First-principles data

NiSnTe (Pca2_1, orthorhombic) by r2SCAN → 5s-projected electron count per Te site in the occupied bands 1.8, centroid of the occupied Te 5s PDOS (E_F = 0) -11.60 eV, 5p-projected electron count per Te site in the occupied bands 4.3, centroid of the occupied Te 5p PDOS (E_F = 0) -3.37 eV
MnCl2·H2O (Pnma) by r2SCAN+U+rVV10 → 3p-projected electron count per Cl site in the occupied bands 5.6, centre of gravity of the occupied Cl 3p states with respect to the top of the valence band -2.51 eV
Sr3In5 (Cmcm) by r2SCAN → 5s-projected electron count per In site in the occupied bands 1.2, centroid of the occupied In 5s PDOS (E_F = 0) -5.61 eV, 5p-projected electron count per In site in the occupied bands 2.6, centroid of the occupied In 5p PDOS (E_F = 0) -2.11 eV
V4Ga2C (Fd-3m) by r2SCAN → 3d-projected electron count per V site in the occupied bands 3.9, centroid of the occupied V 3d PDOS (E_F = 0) -1.98 eV, 4s-projected electron count per Ga site in the occupied bands 1.1, centroid of the occupied Ga 4s PDOS (E_F = 0) -7.26 eV, 4p-projected electron count per Ga site in the occupied bands 2.5, centroid of the occupied Ga 4p PDOS (E_F = 0) -3.24 eV
RaGaAtO6 (P312, trigonal) by r2SCAN → 2p-projected electron count per O site in the occupied bands 5.0, centre of gravity of the occupied O 2p states with respect to the top of the valence band -1.75 eV
La2Ag4Al5 (Immm) by r2SCAN → 5d-projected electron count per La site in the occupied bands 2.3, centroid of the occupied La 5d PDOS (E_F = 0) -2.28 eV, 4f-projected electron count per La site in the occupied bands 0.1, centroid of the occupied La 4f PDOS (E_F = 0) -2.02 eV, 4d-projected electron count per Ag site in the occupied bands 9.7, centroid of the occupied Ag 4d PDOS (E_F = 0) -5.68 eV
Sr5Pt2 (C2/c) by r2SCAN → 5d-projected electron count per Pt site in the occupied bands 9.6, centroid of the occupied Pt 5d PDOS (E_F = 0) -2.87 eV
Cs3Mo2O6F3 (P63/mmc) by r2SCAN → 5p-projected electron count per Cs site in the occupied bands 6.0, centre of gravity of the occupied Cs 5p states with respect to the top of the valence band -5.48 eV, 4d-projected electron count per Mo site in the occupied bands 3.4, centre of gravity of the occupied Mo 4d states with respect to the top of the valence band -3.16 eV, 2p-projected electron count per O site in the occupied bands 4.7, centre of gravity of the occupied O 2p states with respect to the top of the valence band -1.30 eV
ordered SnSe0.25S0.75 (Pmn2_1, orthorhombic) by r2SCAN+rVV10 → 5s-projected electron count per Sn site in the occupied bands 1.8, centre of gravity of the occupied Sn 5s states with respect to the top of the valence band -5.76 eV, 5p-projected electron count per Sn site in the occupied bands 1.7, 4p-projected electron count per Se site in the occupied bands 4.5, centre of gravity of the occupied Se 4p states with respect to the top of the valence band -3.02 eV, 3p-projected electron count per S site in the occupied bands 4.6
CsNaNpBr6 (P-31c, trigonal) by r2SCAN+U → 5p-projected electron count per Cs site in the occupied bands 6.0, centre of gravity of the occupied Cs 5p states with respect to the top of the valence band -6.54 eV, 6d-projected electron count per Np site in the occupied bands 2.2, 5f-projected electron count per Np site in the occupied bands 3.8, centre of gravity of the occupied Np 5f states with respect to the top of the valence band -0.83 eV, 4p-projected electron count per Br site in the occupied bands 5.4
NaLiMgO2 (P3m1, trigonal) by r2SCAN → 2p-projected electron count per O site in the occupied bands 5.5, centre of gravity of the occupied O 2p states with respect to the top of the valence band -1.46 eV
Sc2Ir3Ga (P-3m1, trigonal) by r2SCAN → 3d-projected electron count per Sc site in the occupied bands 1.9, centroid of the occupied Sc 3d PDOS (E_F = 0) -3.21 eV, 5d-projected electron count per Ir site in the occupied bands 8.1, centroid of the occupied Ir 5d PDOS (E_F = 0) -3.22 eV, 4s-projected electron count per Ga site in the occupied bands 1.2, centroid of the occupied Ga 4s PDOS (E_F = 0) -7.81 eV
Mg4IrPt2 (R-3m, rhombohedral) by r2SCAN → 5d-projected electron count per Ir site in the occupied bands 8.7, centroid of the occupied Ir 5d PDOS (E_F = 0) -1.95 eV, 5d-projected electron count per Pt site in the occupied bands 9.5, centroid of the occupied Pt 5d PDOS (E_F = 0) -3.12 eV
lanthanum nickel carbide (Amm2, orthorhombic) by r2SCAN → 5d-projected electron count per La site in the occupied bands 2.0, centroid of the occupied La 5d PDOS (E_F = 0) -3.39 eV, 4f-projected electron count per La site in the occupied bands 0.2, centroid of the occupied La 4f PDOS (E_F = 0) -2.77 eV, 3d-projected electron count per Ni site in the occupied bands 8.6, centroid of the occupied Ni 3d PDOS (E_F = 0) -2.64 eV
Zr2Bi (C2/m) by r2SCAN → 4d-projected electron count per Zr site in the occupied bands 3.1, centroid of the occupied Zr 4d PDOS (E_F = 0) -1.68 eV, 6s-projected electron count per Bi site in the occupied bands 1.6, centroid of the occupied Bi 6s PDOS (E_F = 0) -11.59 eV, 6p-projected electron count per Bi site in the occupied bands 3.6, centroid of the occupied Bi 6p PDOS (E_F = 0) -3.31 eV
C12H14I2N2Zn (C2/c, monoclinic) by r2SCAN+rVV10 → 2p-projected electron count per N site in the occupied bands 4.1, centre of gravity of the occupied N 2p states with respect to the top of the valence band -6.22 eV, 1s-projected electron count per H site in the occupied bands 0.6, centre of gravity of the occupied H 1s states with respect to the top of the valence band -5.84 eV, 3d-projected electron count per Zn site in the occupied bands 10, centre of gravity of the occupied Zn 3d states with respect to the top of the valence band -5.74 eV